| Crystal | Space group | Case | Method | Remark | Result |
|---|---|---|---|---|---|
| TiSSe | - | sheet | DFT-LDA | doubtful: the average over energy may be far from the value at the Fermi level itself, and can even change the other way | electronic density of states near the Fermi level (within about 0.4 eV) 0.251 states/eV per atom |
| RuNi | R-3m | - | DFT (PBE) | - | electronic density of states near the Fermi level (within about 0.4 eV) 1.481 states/eV per atom |
| RuCuAl4 | R-3m | neutral Cu_Ru, supercell of 24 atoms | DFT (r2SCAN) | - | electronic density of states near the Fermi level (within about 0.4 eV) 0.381 states/eV per atom |
| W3MoSi8 | P2/m | neutral V_Si (site 1 of 4), supercell of 24 atoms | DFT (PBEsol) | - | electronic density of states near the Fermi level (within about 0.4 eV) 0.363 states/eV per atom |
| corundum-type Ti2O3 | R-3c | Zr_Ti, doped with 6.25% zirconium | DFT (PBE) | - | electronic density of states near the Fermi level (within about 0.4 eV) 0.512 states/eV per atom |
| SnSi2Ge3 | P3m1 | - | DFT-LDA | - | electronic density of states near the Fermi level (within about 0.4 eV) 0.092 states/eV per atom |
| TaMoS4 | P-6m2 | neutral V_Ta, supercell of 24 atoms | PBE+D3(BJ) | - | electronic density of states near the Fermi level (within about 0.4 eV) 0.285 states/eV per atom |
| MoP | P3m1 | As_P, 1-in-18 replacement | rev-vdW-DF2 | - | electronic density of states near the Fermi level (within about 0.4 eV) 0.384 states/eV per atom |
| HfTiNb2N4 | Pmm2 | - | DFT (r2SCAN) | - | electronic density of states near the Fermi level (within about 0.4 eV) 0.392 states/eV per atom |
| BaAg5 | P6/mmm | Zn_Ag (6-fold site), 3.33% Zn-doped, under -0.8% (0001) epitaxial strain | DFT (PBEsol) | - | electronic density of states near the Fermi level (within about 0.4 eV) 0.435 states/eV per atom |
| moncheite (PtTe2) | - | - | PBE+D3(BJ) | doubtful | electronic density of states near the Fermi level (within about 0.4 eV) 0.381 states/eV per atom |
| SnGe3 | P3m1 | - | DFT (r2SCAN) | - | electronic density of states near the Fermi level (within about 0.4 eV) 0.069 states/eV per atom |
| TiPdSi2 | Pmn21 | neutral Pd_Ti, supercell of 32 atoms | DFT (PBE) | - | electronic density of states near the Fermi level (within about 0.4 eV) 0.425 states/eV per atom |
| Cu4SbAs | P4mm | Ge_As, 1-in-4 replacement | DFT (PBEsol) | - | electronic density of states near the Fermi level (within about 0.4 eV) 0.297 states/eV per atom |
| MoSiC2 | P-4m2 | Sb_Mo, 1-in-8 replacement | DFT (PBEsol) | - | electronic density of states near the Fermi level (within about 0.4 eV) 0.584 states/eV per atom |
| SnGe | R-3m | Ga_Sn, 1-in-14 replacement | DFT (PBEsol) | - | electronic density of states near the Fermi level (within about 0.4 eV) 0.130 states/eV per atom |
| Fe3Pt2Ni3 | P-4m2 | Ga_Fe (next to 4 Fe, 4 Ni and 4 Pt), doped with 8.33% gallium | DFT (PBE) | - | electronic density of states near the Fermi level (within about 0.4 eV) 0.948 states/eV per atom; spin polarization near the Fermi level -51.07 %; cell spin magnetic moment 41.91 μB; highest spin magnetic moment among all atomic sites 2.902 μB |
| TiNbAlC | P-3m1 | Ta_Nb, 1-in-8 replacement | DFT (r2SCAN) | - | electronic density of states near the Fermi level (within about 0.4 eV) 0.320 states/eV per atom |
| TiSnW2S4Se4 | - | 2D sheet | optB86b-vdW | - | electronic density of states near the Fermi level (within about 0.4 eV) 0.407 states/eV per atom |
| MoWSi4 | Cmmm | - | DFT (PBE) | - | electronic density of states near the Fermi level (within about 0.4 eV) 0.124 states/eV per atom |
| ZrCuSiAs | P4/nmm | Ta_Zr, 1-in-8 replacement | DFT (PBEsol) | - | electronic density of states near the Fermi level (within about 0.4 eV) 0.234 states/eV per atom |
| B1 AlAs | - | neutral V_Al, supercell of 54 atoms | DFT (PBEsol) | - | electronic density of states near the Fermi level (within about 0.4 eV) 0.403 states/eV per atom |
| TaMoSe4 | P-6m2 | - | rev-vdW-DF2 | - | electronic density of states near the Fermi level (within about 0.4 eV) 0.371 states/eV per atom |
| Ti3Co3Ge2Si | P3 | - | DFT (r2SCAN) | - | electronic density of states near the Fermi level (within about 0.4 eV) 0.681 states/eV per atom |
| L12 AgPt3 | Pm-3m | Mn_Ag, 1-in-8 replacement | DFT (PBE) | - | electronic density of states near the Fermi level (within about 0.4 eV) 0.901 states/eV per atom; spin polarization near the Fermi level 1.33 %; cell spin magnetic moment 4.428 μB; highest spin magnetic moment among all atomic sites 3.771 μB |
| Fe2CoAl | P4/mmm | neutral Fe vacancy, 32-atom cell | DFT (PBE) | - | electronic density of states near the Fermi level (within about 0.4 eV) 0.880 states/eV per atom; spin polarization near the Fermi level -56.81 %; cell spin magnetic moment 45.2 μB; highest spin magnetic moment among all atomic sites 2.492 μB |
| MgCu2-type HfMo2 | - | neutral V_Hf, supercell of 24 atoms | DFT (PBEsol) | - | electronic density of states near the Fermi level (within about 0.4 eV) 0.770 states/eV per atom |
| NiTeSe | P3m1 | - | rSCAN | - | electronic density of states near the Fermi level (within about 0.4 eV) 0.452 states/eV per atom |
| WMoGeSi3 | Amm2 | neutral W_Mo, supercell of 36 atoms | DFT (PBEsol) | - | electronic density of states near the Fermi level (within about 0.4 eV) 0.156 states/eV per atom |
| TiIrO4 | P21/c | - | DFT (PBEsol) | - | electronic density of states near the Fermi level (within about 0.4 eV) 0.444 states/eV per atom |
| Hf2TiVSi8 | Cm | - | DFT (r2SCAN) | - | electronic density of states near the Fermi level (within about 0.4 eV) 0.357 states/eV per atom |
| rhombohedral Ni3C | - | - | DFT (PBE) | - | electronic density of states near the Fermi level (within about 0.4 eV) 0.587 states/eV per atom |